Task: estimate the PW91 result for a substitutional S impurity at the Se site in a sheet of Sb2SeTe2 (1 in 7) (remark: doubtful).
Answer: electron affinity 4.31 eV

Q: What does HSE give for rhombohedral HgZnSe2 (space group R3m)?
A: The calculated band gap is 0.74 eV.

Task: estimate the MACE-MPA-0 (machine-learned potential) result for rhombohedral LiYNCl (space group R3m).
Answer: formation energy -1.58 eV per atom

Task: estimate the GGA-PBEsol result for 4H-zinc monosulfide.
Answer: lattice constant a 3.785 Å and lattice constant c 12.39 Å
In experiments on it, a = 3.814, c = 12.46 Å (4H).

Task: estimate the revPBE result for the triclinic Fe2SbAsS2(001) surface (space group P-1) (10.8 Å film) (remark: doubtful).
Answer: work function 4.59 eV

Q: What does GGA-PBEsol give for a neutral Sn interstitial in SnSi3Ge4 (space group I-42m) (32-atom cell, from the pure elements) (remark: doubtful)?
A: The formation energy is 3.37 eV.

Task: estimate the PW91 result for hexagonal Pd3Zn (space group P63/mmc) (remark: doubtful: it includes the strain energy of another functional's geometry).
Answer: formation energy -0.30 eV per atom

Q: What does GGA-PBEsol give for a (001) slab of cubic copper disulphide (CuS2) (space group Pa-3) (5.7 Å film)?
A: The work function is 5.33 eV.

Q: What does GGA-PBEsol give for a substitutional Zn impurity at the In site in tetragonal Pt5InP (space group P4/mmm) (1 in 4)?
A: The lattice constant a is 3.928 Å, the lattice constant c is 6.962 Å, the mean distance from the doped site to its 12 nearest neighbours is 2.792 Å and the change in volume per atom is -1.230 %.

Task: estimate the GGA-PBE result for a neutral W monovacancy in monoclinic lead tungsten oxide (PbWO4) (space group C2/c) (24-atom cell, from the pure elements) (remark: doubtful: it includes the strain energy of another functional's geometry).
Answer: formation energy 14.08 eV

Task: estimate the LAK result for NbMoS2Se2 (space group P3m1) (remark: doubtful).
Answer: density of states within about 0.4 eV of the Fermi level 0.365 states/eV per atom

Q: What does HSE06@PBE give for a (010) slab of monoclinic hafnium zirconate (HfZrO4) (space group Pc) (10.1 Å film)?
A: The ionization energy is 8.25 eV.

Task: estimate the MACE-MPA-0 (machine-learned potential) result for rhombohedral Al4GaAs3Sb2 (space group R3m).
Answer: volume 25.8 Å³ per atom

Q: What does GGA-PBE give for the orthorhombic Ti2IrNiGe2(100) surface (space group Pmn21) (3.9 Å film)?
A: The work function is 4.45 eV.

Q: What does PBE+D3(BJ) give for AlGaN2 (space group P3m1) (remark: doubtful: it includes the strain energy of another functional's geometry)?
A: The energy of mixing from AlN and GaN in the P63mc structure is 9.191 meV/atom.

Q: What does GGA-PBEsol give for a neutral Cl monovacancy in PbFCl-type yttrium oxide chloride (24-atom cell, from the pure elements) (remark: doubtful: it includes the strain energy of another functional's geometry)?
A: The formation energy is 4.57 eV.

Q: What does r²SCAN give for P substituting for Si (site 4 of 8) in GeSi15 (space group Amm2) (1 in 30) (remark: doubtful: it includes the strain energy of another functional's geometry)?
A: The substitution energy is 0.25 eV.

Task: estimate the PBE+D3(BJ) result for monoclinic Sn5S7Se3 (space group Cm).
Answer: lattice constant a 32.18 Å, lattice constant b 3.721 Å, lattice constant c 5.886 Å, density 4.971 g/cm³, mean distance to the nearest neighbour 2.610 Å and β of the conventional cell 90.34 °

Task: estimate the GGA-PBEsol result for a (010) slab of monoclinic lithium metatitanate (Li2TiO3) (space group C2/c) (12.8 Å film).
Answer: surface energy 2.11 J/m²

Task: estimate the r²SCAN result for the neutral B interstitial in L12 VPt3 (32-atom cell).
Answer: density of states within about 0.4 eV of the Fermi level 0.787 states/eV per atom, spin polarisation near the Fermi level 66.99 %, net spin moment of the cell 12.3 μB and largest spin moment on one atom 1.812 μB

Task: estimate the MS2 result for the orthorhombic osmium diboride(100) surface (space group Pmmn) (5.7 Å film) (remark: doubtful: it includes the strain energy of another functional's geometry).
Answer: surface energy 2.82 J/m²

Q: What does GGA-PBEsol give for trigonal IrPd2NiSi2 (space group P3m1)?
A: The density of states within about 0.2 eV of the Fermi level is 0.387 states/eV per atom.

Q: What does PBE+D3(BJ) give for cubic Na3AgLi4S4 (space group P-43m)?
A: The bulk modulus is 42 GPa.

Task: estimate the GGA-PBE result for a neutral S monovacancy in tetragonal cobalt(II,III) sulfide (Co3S4) (space group I41/amd) (28-atom cell).
Answer: density of states within about 0.4 eV of the Fermi level 0.709 states/eV per atom, spin polarisation near the Fermi level -4.38 %, net spin moment of the cell 2.012 μB and largest spin moment on one atom 1.499 μB